Computed values

Calculations on MoMn$_2$N$_3$ in Cm with r²SCAN yield a density of 5.60 g/cm³, an energy above competing phases of 99 meV/atom and a cohesive energy of 4.94 eV/atom.
With r²SCAN+U+rVV10, we obtain for V$_2$Cu$_5$LiO$_8$ in P$\bar{4}$2m a density of 5.05 g/cm³ and an energy above competing phases of 13 meV/atom.
Calculations on MoSnN$_2$ in P$\bar{3}$m1 with r²SCAN+rVV10 yield a density of 7.63 g/cm³, an energy above competing phases of 91 meV/atom, a cohesive energy of 5.05 eV/atom and a states at Fermi level of 0.11 per eV per atom.
With optB86b-vdW, we obtain for Cu$_{15}$K$_{13}$Te$_{14}$ in P3 a density of 4.53 g/cm³.
Calculations on AuCuFe$_2$P$_2$ in Cm with r²SCAN+rVV10 yield a density of 9.51 g/cm³, an energy above competing phases of 142 meV/atom, a cohesive energy of 4.34 eV/atom and a states at Fermi level of 0.30 per eV per atom.
Calculations on CsLiMg3Co8Si16O40F8 in C2/m with r²SCAN+U+rVV10 yield a density of 3.26 g/cm³ and an energy above competing phases of 9 meV/atom.
With r²SCAN, we obtain for Mn3GaB in Pm-3m a density of 6.23 g/cm³, an energy above competing phases of 158 meV/atom, a cohesive energy of 3.89 eV/atom and a states at Fermi level of 0.40 per eV per atom.
With r²SCAN, we obtain for Cu7O3 in P2/m a density of 7.39 g/cm³, an energy above competing phases of 35 meV/atom, a cohesive energy of 4.01 eV/atom and a states at Fermi level of 0.18 per eV per atom.